Crystal	Symmetry	Case	Theory	Result
Sb₂Te₃	-	recoil event initiated on the tellurium sublattice, tetradymite structure, site with 3 Sb neighbours, 140 atoms, T = 0 K, r2SCAN+rVV10 lattice, knock-on along [0.68 -1 0.32 0.05] at 28° to the closest bond direction, path passing 1.2 Å from the Te atom 4.1 Å ahead, one run, E_PKA = 18.8 eV	r²SCAN molecular dynamics	E_kin of the PKA at 885 fs 0.18 eV
HfO₂	-	recoil event initiated on the hafnium sublattice, baddeleyite-type monoclinic phase, a < b < c, β = 99°, 7 O neighbours, 192 atoms at 0 K, PKA launched ≈3° from [-100], at 46° to the closest bond vector, impact parameter 0.9 Å to the O atom 3.4 Å along the path, one run with a 46.9 eV PKA	r²SCAN molecular dynamics	E_kin of the PKA at 9.21 fs 42.40 eV; E_kin of the PKA at 12.42 fs 39.50 eV; E_kin of the PKA at 19.13 fs 34.76 eV; E_kin of the PKA at 28.17 fs 29.46 eV; E_kin of the PKA at 40.76 fs 19.68 eV; E_kin of the PKA at 61.93 fs 8.97 eV
AlF₃	-	recoil event initiated on the fluorine sublattice, α-AlF₃, CN = 2 (Al), 176 atoms, 0 K, knock-on ~3° from [-1010], 78° from the closest bond, miss distance 0.2 Å to the F atom 3.4 Å in front, one MD run with 20.6 eV PKA energy	r²SCAN molecular dynamics	E_kin of the PKA at 340.92 fs 0.13 eV
AlAs	F-43m	recoil event initiated on the arsenic sublattice, 46.9 eV PKA bonded to 4 Al, 144-atom supercell, 0 K, recoil along [-0.08 -1 -0.75], 33° from the direction to a bonded neighbor, impact parameter 0.6 Å relative to the As atom 4.0 Å ahead, single trajectory	r²SCAN molecular dynamics	E_kin of the PKA at 6.19 fs 43.87 eV; E_kin of the PKA at 8.32 fs 41.24 eV; E_kin of the PKA at 12.82 fs 35.05 eV; E_kin of the PKA at 17.67 fs 31.71 eV; E_kin of the PKA at 26.88 fs 20.62 eV; E_kin of the PKA at 40.86 fs 7.88 eV
WSe₂	-	recoil event initiated on the tungsten sublattice, 2H, bonded to 6 Se, 150-atom periodic cell, 0 K, lattice optimised with r2SCAN+rVV10, PKA direction about 3° off the backward extension of a bond, 42° from the closest bond, 47° off the c axis, path 1.4 Å from the Se atom lying 3.9 Å ahead, ER = 24.8 eV (single run)	r²SCAN molecular dynamics	E_kin of the PKA at 9.71 fs 22.00 eV; E_kin of the PKA at 14.47 fs 18.95 eV; E_kin of the PKA at 19.65 fs 15.32 eV; E_kin of the PKA at 28.6 fs 10.71 eV; E_kin of the PKA at 42.31 fs 7.43 eV; E_kin of the PKA at 64.35 fs 4.10 eV
WS2	-	recoiling W atom, 2H polytype, bonded to 6 S, 150-atom cell at 0 K, at r2SCAN+rVV10's lattice, kicked about 3° off [10-10], 65° from pointing at a bonded neighbour, on a line that passes 1.4 Å from the W atom 2.8 Å ahead, one trajectory after a recoil of 35.7 eV	r²SCAN molecular dynamics	E_kin of the PKA at 1055.81 fs 0.40 eV
Si₂N₂O	-	recoil event initiated on the nitrogen sublattice, sinoite lattice with c < b < a, 3-fold Si-coordinated site, cell size 200 atoms, temperature 0 K, [0.24 -0.08 -1] knock-on, 35° off the vector to a bonded neighbour, Si atom 1.4 Å ahead with a lateral offset of 1.0 Å, one simulation with 20.6 eV transferred to the struck atom	r²SCAN molecular dynamics	E_kin of the PKA at 2.67 fs 16.98 eV; E_kin of the PKA at 4.02 fs 13.02 eV; E_kin of the PKA at 5.46 fs 10.21 eV; E_kin of the PKA at 7.99 fs 9.83 eV; E_kin of the PKA at 11.83 fs 7.69 eV; E_kin of the PKA at 17.1 fs 3.84 eV